Calculated properties

- AlBN2 (space group Cm), +1.5% biaxial strain in the (001) plane: HSE06 hybrid DFT calculated band gap 4.23 eV